DFT results

* hafnium disulfide (HfS2), isolated sheet, two layers, parallel, S over Hf: PBE+D3(BJ) adhesion energy between the two layers 0.338 J m⁻²
* S1 Se1 Zr1, isolated sheet, two layers, turned 180°, S over S: r2SCAN+rVV10 adhesion energy between the two layers 0.254 J m⁻²
* GaSe, sheet, two layers, parallel, Se over Ga: r2SCAN+D3(BJ) adhesion energy between the two layers 0.253 J m⁻²
* InTe, sheet, two layers, turned 180°, Te over In: PET-OMAD-S+D3(BJ) (machine-learned potential) adhesion energy between the two layers 0.480 J m⁻²
* molybdenum diselenide (MoSe2), isolated sheet, two layers, parallel, Se over Se: SevenNet-l3i5+D3(BJ) (machine-learned potential) adhesion energy between the two layers 0.427 J m⁻²
* VS2, sheet, two layers, parallel, S over S: DFT-LDA (remark: doubtful) adhesion energy between the two layers 0.233 J m⁻²